orthorhombic perovskite YGaO3 (gap: HSE06, wavelength: 589, thickness: 500) was studied in r2SCAN with independent particles and HSE06's gap, at long wavelengths, where its static refractive index in the independent-particle approximation equals 1.97 and its Δn(ω→0) in the IPA equals 0.029.
CuPt-type In0.5Ga0.5P (gap: HSE06, wavelength: 589, thickness: 500) was studied in r2SCAN with independent particles and HSE06's gap, at long wavelengths, where its static refractive index in the independent-particle approximation equals 2.98 and its Δn(ω→0) in the IPA equals 0.019.
rhombohedral HfH2Te in R3m, #160 (gap: HSE06, wavelength: 1550, thickness: 500) was studied in r2SCAN+rVV10 with independent particles and HSE06's gap, at long wavelengths, where its static refractive index in the independent-particle approximation equals 3.995 and its Δn(ω→0) in the IPA equals 0.582.
monoclinic Cu2Ga2Se3S in C2, #5 (gap: HSE06, wavelength: 589, thickness: 500) was studied in r2SCAN+rVV10 with independent particles and HSE06's gap, at long wavelengths, where its static refractive index in the independent-particle approximation equals 2.78 and its Δn(ω→0) in the IPA equals 0.035.
Within r2SCAN with independent particles and HSEsol's gap, at long wavelengths, monoclinic Ag2CdSiTe3S in Cm, #8 (gap: own, wavelength: 589, thickness: 500) is found to have a static refractive index in the independent-particle approximation of 2.841 and a Δn(ω→0) in the IPA of 0.135.
SrTi2O5 in Cmcm (gap: HSE06, wavelength: 589, thickness: 500) was studied in r2SCAN with independent particles and HSE06's gap, at long wavelengths, where its static refractive index in the independent-particle approximation equals 2.179 and its Δn(ω→0) in the IPA equals 0.055.
Within r2SCAN+U with independent particles and HSE06's gap, at long wavelengths, hexagonal FeInO3 in P63/mmc, #194 (gap: HSE06, wavelength: 589, thickness: 200) is found to have a static refractive index in the independent-particle approximation of 2.11 and a Δn(ω→0) in the IPA of 0.029.
BaTi2O5 in C2 (gap: HSE06, wavelength: 589, thickness: 500) was studied in r2SCAN+rVV10 with independent particles and HSE06's gap, at long wavelengths, where its static refractive index in the independent-particle approximation equals 2.16 and its Δn(ω→0) in the IPA equals 0.016.